Simulation summary

Crystal	Case	Functional	Remark	Result
gas-phase reaction Al(C2H5)2(EtCp) → Al(cyclo[C(CH2)CHCHCHCH])(C2H5)2 + CH3	-	r2SCAN-D4//PBE0-D3(BJ)	not checked against measurements	reaction enthalpy at 298 K 278.7 kJ/mol
polar o-Hf0.5Zr0.5O2 with 6.25% of the cations replaced by Er and 1.56% of the O sites left vacant as compensation	(001) thin film under -2% biaxial strain, one quasirandom Hf15Zr15Er2O63 supercell	LDA	not checked against measurements; 4f levels left out	calculated band gap (counting any defect levels) 3.34 eV